First-principles data

PET-OMAD-S (machine-learned potential) gives ordered Sc0.5Al0.5N in No. 12 a formation energy of -1.61 eV/atom. GGA-PBEsol gives Zr3NbO8 in No. 25 a formation energy of -3.26 eV/atom. PBE+D3(BJ) predicts that SrCaPb2S6 in No. 121 (remark: doubtful: it includes the strain energy of another functional's geometry) has a formation energy of -0.95 eV/atom. GGA-PBE gives TaNb2C3 in No. 187 a formation energy of -0.23 eV/atom. PBE+D3(BJ) gives cubic CsPbF3 in Pm-3m (remark: doubtful: it includes the strain energy of another functional's geometry) a formation energy of -2.59 eV/atom. revPBE gives NaLiAl2O4 in No. 12 (remark: doubtful: it includes the strain energy of another functional's geometry) a formation energy of -2.42 eV/atom. GGA-PBE gives Pb2TiSnO6 in No. 38 a formation energy of -1.85 eV/atom. PET-OMat-S (machine-learned potential) gives Zr2CoRuNi2Si4 in C222 a formation energy of -0.78 eV/atom. PET-OMAD-S (machine-learned potential) predicts that SbAlPAs in P3m1 has a formation energy of -0.05 eV/atom. DFT-LDA gives Ti2NbN3 in No. 12 (C2/m chemical order, 50% hetero-pairs) a formation energy of -1.94 eV/atom. RPBE gives perovskite MgCNi3 a formation energy of -0.15 eV/atom. GGA-PBE gives ReMoO6 in No. 90 (remark: doubtful: it includes the strain energy of another functional's geometry) a formation energy of -1.74 eV/atom. GGA-PBEsol gives RuMoN2 in No. 156 (remark: doubtful: it includes the strain energy of another functional's geometry) a formation energy of 0.00 eV/atom. GGA-PBE predicts that Mo6Mn2Co4C in No. 227 has a formation energy of -0.08 eV/atom. PBEsol+D3(BJ)+SOC predicts that PbSiAs2 in No. 156 (remark: doubtful: it includes the strain energy of another functional's geometry) has a formation energy of 0.20 eV/atom. DFT-LDA gives a sheet of WTeSe (remark: doubtful: it includes the strain energy of another functional's geometry) a formation energy of -0.27 eV/atom. WC predicts that Y3AsSe3 in No. 160 (remark: doubtful: it includes the strain energy of another functional's geometry) has a formation energy of -1.07 eV/atom. PET-OMat-S (machine-learned potential) predicts that CrMo7N8 in No. 156 has a formation energy of -0.49 eV/atom. MACE-MPA-0 (machine-learned potential) predicts that BaSrHfTiO6 in No. 131 has a formation energy of -3.38 eV/atom. GGA-PBE predicts that TiSn3O8 in No. 71 has a formation energy of -1.97 eV/atom. SevenNet-l3i5 (machine-learned potential) gives TlAu7O4 in No. 12 a formation energy of -0.11 eV/atom. SevenNet-l3i5 (machine-learned potential) predicts that Ba2SnRuO6 in Fm-3m has a formation energy of -1.91 eV/atom. GGA-PBEsol predicts that TiSiO4 in No. 164 has a formation energy of -2.90 eV/atom. MACE-MPA-0 (machine-learned potential) gives Ta3SiGe4 in No. 215 a formation energy of 0.87 eV/atom.